## Hf0.5Zr0.5O2:(Y,Cl) in the polar Pca2₁ phase, 6.25% cation-site Y and 3.12% anion-site Cl, cell and ions relaxed to zero stress, single Hf15Zr15Y2O62Cl2 SQS cell
r²SCAN+rVV10 results
average volume per cation: 34.41 Å3
average anion off-centring along the polar direction, relative to the fluorite sites: 0.301 Å

## wurtzite-structure GaN containing 16.7 at.% magnesium and 16.7 at.% zirconium relative to total cations, (0001) film, -2% biaxial strain, one Ga32Mg8Zr8N48 SQS, lowest-barrier unconstrained switching path found, 48 f.u.
r²SCAN+rVV10 results
average volume per cation in the transition-state structure: 24.20 Å3
transition-state c/a ratio: 1.672
calculated bandgap (at the transition state): 2.06 eV

## polar orthorhombic Pca21 phase of Hf0.5Zr0.5O2 with sulfur on 1.56% of the anion sites, unstressed, one Hf16Zr16O63S SQS, uniform polarization inversion, polar → tetragonal → reversed polar
r²SCAN+rVV10 results
average volume per cation in the transition-state structure: 34.02 Å3
calculated bandgap (at the transition state): 3.91 eV

## antipolar orthorhombic (Pbca) ZrO2 with La on 6.25% of the cation sites, compensating vacancies on 1.56% of the O sites and uncompensated vacancies on 3.12% of the O sites, stress-free, one quasi-random Zr30La2O61 cell
r²SCAN+rVV10 results
average volume per cation: 34.10 Å3

## polar orthorhombic (Pca21) ZrO2 with Sc on 3.12% of the cation sites and H on 1.56% of the anion sites, stress-free, one quasi-random Zr31ScO63H cell, lowest unconstrained path found for polarization reversal in 32 formula units
r²SCAN+rVV10 results
average volume per cation in the transition-state structure: 33.90 Å3
calculated bandgap (at the transition state): 4.55 eV

## lanthanum-doped Hf0.5Zr0.5O2, antipolar orthorhombic phase (Pbca), 12.5% of cation sites doped, 3.12% of oxygen sites vacant as compensation, εxx = εyy = 0% referred to the polar phase's (001) plane, this phase's own lowest-energy orientation, one SQS realization, Hf14Zr14La4O62
r²SCAN+rVV10 results
average volume per cation: 34.80 Å3
average in-plane normal stress, (σ1 + σ2)/2, tension positive: 1.1 GPa

## antipolar orthorhombic (Pbca) Hf0.5Zr0.5O2 with Be on 3.12% of the cation sites and compensating vacancies on 1.56% of the O sites, clamped to the polar phase's (111) plane at -2% biaxial strain, in its own lowest orientation, one quasi-random Zr16Hf15BeO63 cell
r²SCAN+rVV10 results
average volume per cation: 32.71 Å3
average in-plane normal stress, (σ1 + σ2)/2, tension positive: -6.0 GPa

## polar orthorhombic (Pca21) HfO2 with Sc on 6.25% of the cation sites and compensating vacancies on 1.56% of the O sites, (001) film at +1% biaxial strain, one quasi-random Hf30Sc2O63 cell, uniform polarization reversal with oxygen crossing the cation planes, through Pbcm
r²SCAN+rVV10 results
average volume per cation in the transition-state structure: 32.74 Å3
calculated bandgap (at the transition state): 3.78 eV

## Ti-substituted Pbca HfO2 (antipolar orthorhombic), Ti/(all cations) = 6.25%, εxx = εyy = -2% referred to the polar phase's (111) plane, this phase's own lowest-energy orientation, one SQS realization, Hf30Ti2O64
r²SCAN+rVV10 results
average volume per cation: 31.91 Å3
average in-plane normal stress, (σ1 + σ2)/2, tension positive: -8.0 GPa

## Pca2₁ HfO2 with 6.25% Mg on cation sites, compensated by vacancies on 3.12% of O sites, (111) film, 0% biaxial strain, one Hf30Mg2O62 SQS, lowest-barrier unconstrained switching path found, 32 f.u.
r²SCAN+rVV10 results
average volume per cation in the transition-state structure: 33.01 Å3
calculated bandgap (at the transition state): 4.81 eV

## polar orthorhombic (Pca21) HfO2 with Y on 6.25% of the cation sites and V on 6.25% of the cation sites, stress-free, one quasi-random Hf28Y2V2O64 cell
r²SCAN+rVV10 results
average volume per cation: 33.41 Å3
average anion off-centring along the polar direction, relative to the fluorite sites: 0.252 Å

## cation-codoped polar orthorhombic HfO2 containing La (6.25% of cation sites) and Nb (6.25% of cation sites), -2% biaxially strained (001) film, disorder represented by a single Hf28La2Nb2O64 SQS, concerted polarization flip via Pbcm as the oxygens pass between cations from one side of their plane to the other
r²SCAN+rVV10 results
average volume per cation in the transition-state structure: 32.71 Å3
calculated bandgap (at the transition state): 3.59 eV